Calculated properties

crystal; functional; remark; result
cubic LiBr (100) on cubic GaAs (110); r2SCAN+rVV10 with HSE06 band edges; -; "hole barrier from the film into the substrate -2.70 eV; electron barrier from the substrate into the film 2.13 eV"
cubic CsF (100) on tetragonal PbTiO3 (210); r2SCAN+rVV10 with HSE06 band edges; -; "hole barrier from the film into the substrate -2.15 eV; electron barrier from the substrate into the film 2.34 eV"
Fm-3m Ca(111) on Fm-3m Be2C(111); r2SCAN+rVV10 with HSE06 band edges; this method failed a lab check: a barrier's change between two metals on one substrate; "electron barrier height 0.475 eV; hole barrier height 1.43 eV"
Fm-3m Co(110) on F-43m ZnTe(110); r2SCAN+rVV10 with HSE06 band edges; this method failed a lab check: a barrier's change between two metals on one substrate; "electron barrier height 0.987 eV; hole barrier height 1.05 eV"
orthorhombic perovskite BaTiO3 (010) on ferroelectric orthorhombic HfO2 (110); r2SCAN+rVV10 with HSE06 band edges; -; "hole barrier from the film into the substrate 0.110 eV; electron barrier from the substrate into the film -2.42 eV"
C49 ZrSi2 (001)/hexagonal CaP (10-10); r2SCAN+rVV10; this method failed a lab check: work of separation; interfacial work of separation 1.76 J m-2
1L arsenene supported on ZrC (100); r2SCAN+rVV10 with HSE06 band edges; this method failed a lab check: a barrier's change between two contacts, against spectra; "electron barrier height 0.606 eV; hole barrier height 1.50 eV"
interface between Ag3Ni and HfO2; r2SCAN meta-GGA; a learned potential made the glass; "metal work function after separation from the dielectric 4.28 eV; rigid work of separation 0.785 J m-2"
face-centered cubic Th (110)/cubic InAs (110); r2SCAN+rVV10; this method failed a lab check: work of separation; interfacial work of separation 2.06 J m-2
orthorhombic LaLuO3 (100)/cubic BaSnO3 (110); r2SCAN+rVV10; -; "interfacial work of separation 3.00 J m-2; minimum interfacial distance 2.07 Å; interface dipole -0.655 eV"
chalcopyrite-type ZnSnSb2 (100)/monoclinic Lu2SiO5 (10-1); r2SCAN+rVV10; -; "interfacial work of separation 0.399 J m-2; minimum interfacial distance 2.03 Å; interface dipole 0.202 eV"
rhombohedral BiAlO3 (11-20)/cubic antiperovskite Na3OCl (110), coincidence cell 2; r2SCAN+rVV10; -; "interfacial work of separation 1.29 J m-2; minimum interfacial distance 2.07 Å; interface dipole 2.02 eV"